* MnFe2O5 in Cmcm: r2SCAN+U maximum on-site magnetic moment 3.87 μ_B, magnetic polarization J 0.00 T, energy gain of the FM state over the most stable alternative spin configuration -80 meV per magnetic atom
* V3Si2O8 in Pc: r2SCAN+U maximum on-site magnetic moment 1.94 μ_B, magnetic polarization J 0.00 T, energy gain of the FM state over the most stable alternative spin configuration -93 meV per magnetic atom
* K2IrVO6 in Fm-3m: DFT (r2SCAN) maximum on-site magnetic moment 0.72 μ_B, magnetic polarization J 0.19 T, spin polarization ratio at the Fermi energy (absolute value) 2 %, energy gain of the FM state over the most stable alternative spin configuration 6 meV per magnetic atom
* Fe3Ni2Pd6Si2 in I-43m: DFT (r2SCAN) maximum on-site magnetic moment 3.25 μ_B, magnetic polarization J 0.76 T, spin polarization ratio at the Fermi energy (absolute value) 37 %, energy gain of the FM state over the most stable alternative spin configuration 123 meV per magnetic atom
* Be15Cr2O18 in P-31m: r2SCAN+U (remark: the magnetic order is undecided) maximum on-site magnetic moment 2.49 μ_B, magnetic polarization J 0.00 T, energy gain of the FM state over the most stable alternative spin configuration -137 meV per magnetic atom
* Co3P in Cmcm: DFT (r2SCAN) maximum on-site magnetic moment 1.71 μ_B, magnetic polarization J 0.73 T, spin polarization ratio at the Fermi energy (absolute value) 24 %, energy gain of the FM state over the most stable alternative spin configuration 20 meV per magnetic atom
* Zr3TiSbTe3 in P-6m2: DFT (r2SCAN) maximum on-site magnetic moment 0.72 μ_B, magnetic polarization J 0.00 T, spin polarization ratio at the Fermi energy (absolute value) 0.00 %, energy gain of the FM state over the most stable alternative spin configuration -13 meV per magnetic atom
* filled skutterudite BaFe4P12: DFT (r2SCAN) maximum on-site magnetic moment 0.81 μ_B, magnetic polarization J 0.08 T, spin polarization ratio at the Fermi energy (absolute value) 56 %, energy gain of the FM state over the most stable alternative spin configuration 28 meV per magnetic atom
* Ni2FeO4 in Fd-3m: DFT (r2SCAN) maximum on-site magnetic moment 3.55 μ_B, magnetic polarization J 0.34 T, spin polarization ratio at the Fermi energy (absolute value) 100 %
* AlCrMoO6 in P42nm: r2SCAN+U maximum on-site magnetic moment 2.37 μ_B, magnetic polarization J 0.00 T, energy gain of the FM state over the most stable alternative spin configuration -3 meV per magnetic atom
* Ti2Nb in P-3m1: r2SCAN+rVV10 maximum on-site magnetic moment 0.61 μ_B, magnetic polarization J 0.00 T, spin polarization ratio at the Fermi energy (absolute value) 0.00 %, energy gain of the FM state over the most stable alternative spin configuration -7 meV per magnetic atom
* MnGeN2 in I-42d: DFT (r2SCAN) maximum on-site magnetic moment 3.81 μ_B, magnetic polarization J 0.00 T, energy gain of the FM state over the most stable alternative spin configuration -296 meV per magnetic atom [experimental value: MnGeN2 (Pna21): ordered moment 3.5 μB (for Mn, 298 K)]
* Sr2EuMgSi2O8 in P2_1/c: DFT (r2SCAN) (remark: the magnetic order is undecided) maximum on-site magnetic moment 6.71 μ_B, magnetic polarization J 0.46 T, energy gain of the FM state over the most stable alternative spin configuration 0.0 meV per magnetic atom
* Ca2Ni15Sb2 in R-3m: DFT (r2SCAN) maximum on-site magnetic moment 0.65 μ_B, magnetic polarization J 0.33 T, spin polarization ratio at the Fermi energy (absolute value) 57 %, energy gain of the FM state over the most stable alternative spin configuration 30 meV per magnetic atom
* D019 Co3Pt: DFT (r2SCAN) maximum on-site magnetic moment 2.05 μ_B, magnetic polarization J 1.47 T, spin polarization ratio at the Fermi energy (absolute value) 43 %, energy gain of the FM state over the most stable alternative spin configuration 98 meV per magnetic atom [experimental value: saturation magnetisation 1.382 T (hexagonal)]
* BaCu2Ge2O7 in Pnma: r2SCAN+U maximum on-site magnetic moment 0.68 μ_B, magnetic polarization J 0.00 T, energy gain of the FM state over the most stable alternative spin configuration -35 meV per magnetic atom
* Bi25FeO39 in P1: r2SCAN+U (remark: the magnetic order is undecided) maximum on-site magnetic moment 3.76 μ_B, magnetic polarization J 0.05 T, energy gain of the FM state over the most stable alternative spin configuration 0.0 meV per magnetic atom
* 1T''-VTe2: r2SCAN+D4 (remark: the magnetic order is undecided) maximum on-site magnetic moment 1.80 μ_B, magnetic polarization J 0.22 T, spin polarization ratio at the Fermi energy (absolute value) 49 %, energy gain of the FM state over the most stable alternative spin configuration 3 meV per magnetic atom
* Mn3Al5N8 in P3m1: DFT (r2SCAN) maximum on-site magnetic moment 3.17 μ_B, magnetic polarization J 0.00 T, spin polarization ratio at the Fermi energy (absolute value) 0.00 %, energy gain of the FM state over the most stable alternative spin configuration -24 meV per magnetic atom
* CsK2Fe8Te8 in Cm: DFT (r2SCAN) maximum on-site magnetic moment 3.14 μ_B, magnetic polarization J 0.00 T, spin polarization ratio at the Fermi energy (absolute value) 0.00 %, energy gain of the FM state over the most stable alternative spin configuration -103 meV per magnetic atom
* Cs2MnO3 in Cmcm: r2SCAN+U (remark: the magnetic order is undecided) maximum on-site magnetic moment 2.50 μ_B, magnetic polarization J 0.26 T, energy gain of the FM state over the most stable alternative spin configuration 0.1 meV per magnetic atom
* MnPd5 in Cmmm: DFT (r2SCAN) (remark: the magnetic order is undecided) maximum on-site magnetic moment 4.18 μ_B, magnetic polarization J 0.72 T, spin polarization ratio at the Fermi energy (absolute value) 28 %, energy gain of the FM state over the most stable alternative spin configuration 4 meV per magnetic atom
* ZrTi2Nb2In in P4mm: DFT (r2SCAN) maximum on-site magnetic moment 0.87 μ_B, magnetic polarization J 0.00 T, spin polarization ratio at the Fermi energy (absolute value) 0.00 %, energy gain of the FM state over the most stable alternative spin configuration -28 meV per magnetic atom
* Mn2PdF6 in Cm: r2SCANh maximum on-site magnetic moment 4.23 μ_B, magnetic polarization J 0.00 T, energy gain of the FM state over the most stable alternative spin configuration -37 meV per magnetic atom
* Sc3BN in R-3m: DFT (r2SCAN) maximum on-site magnetic moment 0.19 μ_B, magnetic polarization J 0.00 T, spin polarization ratio at the Fermi energy (absolute value) 0.00 %, energy gain of the FM state over the most stable alternative spin configuration -5 meV per magnetic atom
* Ni12O13 in R-3: hybrid DFT (HSE06) (remark: the magnetic order is undecided) maximum on-site magnetic moment 1.66 μ_B, magnetic polarization J 0.00 T, energy gain of the FM state over the most stable alternative spin configuration -38 meV per magnetic atom
* LiCuO2 in I4_1/amd: r2SCAN+U+rVV10 maximum on-site magnetic moment 0.82 μ_B, magnetic polarization J 0.00 T, energy gain of the FM state over the most stable alternative spin configuration -182 meV per magnetic atom
* ScFe in Pm-3m: DFT (r2SCAN) maximum on-site magnetic moment 2.68 μ_B, magnetic polarization J 0.51 T, spin polarization ratio at the Fermi energy (absolute value) 64 %, energy gain of the FM state over the most stable alternative spin configuration 19 meV per magnetic atom
* Cu3TiO4 in P2/m: r2SCAN+U maximum on-site magnetic moment 0.69 μ_B, magnetic polarization J 0.00 T, energy gain of the FM state over the most stable alternative spin configuration -2 meV per magnetic atom
* CrGe5Te6Se in R3m: DFT (r2SCAN) (remark: the magnetic order is undecided) maximum on-site magnetic moment 3.17 μ_B, magnetic polarization J 0.00 T, spin polarization ratio at the Fermi energy (absolute value) 0.00 %, energy gain of the FM state over the most stable alternative spin configuration -1 meV per magnetic atom
* Sr2AlIrO6 in Fm-3m: DFT (r2SCAN) maximum on-site magnetic moment 0.69 μ_B, magnetic polarization J 0.00 T, spin polarization ratio at the Fermi energy (absolute value) 0.00 %, energy gain of the FM state over the most stable alternative spin configuration -24 meV per magnetic atom
* CuTiO3 in Cc: r2SCAN+U maximum on-site magnetic moment 0.70 μ_B, magnetic polarization J 0.00 T, energy gain of the FM state over the most stable alternative spin configuration -8 meV per magnetic atom